Calculated properties

NiCo$_2$Ta(1 0 0) surface (space group I-4m2), 9.0 Å thick film by HSE06 => calculated band-gap energy 0.00 eV
TiTa$_2$Ba$_3$O$_9$ (space group P-3m1) by SevenNet-l3i5 (machine-learned potential) => G$_{Hill}$ 77.45 GPa, aggregate Young's modulus Y (VRH) 198.4 GPa, C$_{11}$ 253.3 GPa, C$_{12}$ 98.94 GPa, C$_{13}$ 101.1 GPa, C$_{33}$ 250.8 GPa
hcp barium(0001) surface, 10.7 Å thick film by r²SCAN (remark: doubtful) => mean distance to the closest neighbouring atom 4.450 Å, minimum distance between any two atoms 4.450 Å
Y3PdAg2 (space group P4/mmm), Au substituting for Pd, 1 in 4 by r²SCAN => density of states within about 0.4 eV of the Fermi energy 0.680 states/eV per atom
aluminum selenide (space group P3m1) by HLE17 => calculated band-gap energy 2.30 eV [experiment: Al2Se3 (wurtzite, P63mc): band gap = 3.1 eV (298 K)]
Ag$_2$Sr$_2$Ge (space group C2/c) by PBEsol => E$_{form}$ -0.38 eV/atom
Pd$_2$Rh$_5$Ru (space group I4/mmm), neutral Rh on the Pd site (RhPd), 32-site supercell by EV93 => density of states within about 0.4 eV of the Fermi energy 1.339 states/eV per atom
CuIr$_5$MoW$_5$ (space group Pm), Ta-on-W substitution (TaW) (site 5 of 5), 1 out of 10 by PBEsol => density of states within about 0.4 eV of the Fermi energy 0.606 states/eV per atom
Sn$_4$AgPd$_2$(10-11) surface (space group R-3m), 7.5 Å thick film by r2SCAN+D3(BJ) => electron work function 4.35 eV
Ti4N3 (space group I4/mmm), neutral N vacancy (site 1 of 2), 35-atom cell by PBEsol => density of states within about 0.4 eV of the Fermi energy 0.598 states/eV per atom
LaMg$_2$As$_2$(11-20) surface (space group P-3m1), 10.9 Å thick film by PET-MAD-S 1.6 (machine-learned potential) => surface energy σ 0.96 J/m2
ReTl$_2$Cl$_6$ (space group Fm-3m), Cd-on-Tl substitution (CdTl), 1 out of 8 by PBEsol (remark: not the ground state) => total magnetic moment per cell 11 μB, largest local magnetic moment (spin contribution) 1.800 μB
cubic strontium titanate, Ir-on-Sr substitution (IrSr), 1 out of 8 by r2SCAN+rVV10 (remark: doubtful: the cell's symmetry or starting geometry may have kept it from a lower structure) => total magnetic moment per cell 3 μB, largest local magnetic moment (spin contribution) 2.459 μB
LaGaSbBi (space group P2$_1$), Sn-on-Bi substitution (SnBi), 1 out of 8 by PBEsol => cell parameter a 4.372 Å, b-axis length 4.421 Å, lattice constant c 11.70 Å, average nearest-neighbor distance at the 8-coordinate dopant site 3.248 Å, relative change in volume per atom -0.551 %
TiMn$_2$S$_4$ (space group C2/m) by SevenNet-l3i5 (machine-learned potential) => average volume per atom 15.6 Å³ per atom
MnB2GeO6 (space group R-3) by r²SCAN => largest local magnetic moment (spin contribution) 4.469 μB
Ir2Pt (space group I4/mmm), (100) surface, 6.8 Å film by r²SCAN => electron work function 5.01 eV
beta-strontium orthosilicate (space group P2$_1$/c), In-on-Si substitution (InSi), 1 out of 4 by HSE06 => calculated max. energy gap near E$_F$ 2.596 eV, calculated energy gap between occupied and unoccupied states 2.376 eV, total magnetic moment per cell 1 μB, largest local magnetic moment (spin contribution) 0.493 μB
6H-BaRuO3 (space group P63/mmc), As substituting for O (site 1 of 2), 1 in 18 by r²SCAN => density of states within about 0.4 eV of the Fermi energy 0.643 states/eV per atom
Cd3ZnS3Te (space group P3m1), Mn substituting for Zn, 1 in 4 by r²SCAN => total magnetic moment per cell 5 μB, largest local magnetic moment (spin contribution) 4.428 μB
PdMo$_2$Hf$_3$ (space group Cmmm), neutral vacancy on the Hf sublattice (VHf) (14-fold site), 24-site supercell by r2SCAN+D3(BJ)-ATM => density of states within about 0.4 eV of the Fermi energy 0.866 states/eV per atom
Ta4WC2N3 (space group Cm), neutral Ta vacancy (next to 3 C and 3 N), 30-atom cell, from the pure elements by r²SCAN => formation enthalpy 4.44 eV
akimotoite (MgSiO3) (space group R-3), Ag substituting for Si, 1 in 8 by HSE06 => calculated max. energy gap near E$_F$ 4.573 eV, calculated energy gap between occupied and unoccupied states 0.982 eV, total magnetic moment per cell 1 μB, largest local magnetic moment (spin contribution) 0.311 μB [experiment: undoped MgSiO3 (enstatite, Pbca): band gap = 8.8 eV (300 K, normal-incidence specular reflectance)]
HfTaNb2S8, sheet by r²SCAN => density of states within about 0.4 eV of the Fermi energy 0.371 states/eV per atom
ZnPd$_2$Fe(1 1 0) surface (space group P4/mmm), 7.8 Å thick film by WC => density of states within about 0.2 eV of the Fermi energy 0.649 states/eV per atom, spin polarization near E$_F$ -61.37 %, largest local magnetic moment (spin contribution) 3.261 μB
ZrNb2Mo2 (space group Cmcm), (001) surface, 9.3 Å film by BEEF-vdW (remark: doubtful: it includes the strain energy of another functional's geometry) => surface energy σ 2.25 J/m2
UPS(1 0 0) surface (space group P4/nmm), 9.3 Å thick film by PBEsol+SOC (remark: doubtful) => surface energy σ 1.47 J/m2
AgGe$_2$AsP$_2$ (space group Cc) by PBEsol => E$_{form}$ 0.03 eV/atom
Cu$_2$Au$_{10}$Ca (space group P-1) by HSE06 => density of states within about 0.4 eV of the Fermi energy 0.229 states/eV per atom
Sr$_3$SSe$_2$ (space group Immm), neutral vacancy on the Se sublattice (VSe), 30-site supercell by B3LYP => calculated max. energy gap near E$_F$ 2.135 eV, calculated energy gap between occupied and unoccupied states 1.379 eV, total magnetic moment per cell 0.000 μB, largest local magnetic moment (spin contribution) 0.000 μB
ordered PbSe$_{0.375}$Te$_{0.625}$ (space group Pmm2), neutral vacancy on the Te sublattice (VTe) (site 2 of 3), 32-site supercell by HSE06 => avg. 1NN radial relaxation around the defect (+ outward, − inward) -0.145 Å, maximum host-atom displacement Δr$_{max}$ 0.410 Å
Al$_3$Ga$_2$PtSc$_3$ (space group P-62m), Zr-on-Sc substitution (ZrSc), 1 out of 9 by MACE-MPA-0 (machine-learned potential) => substitutional energy 0.14 eV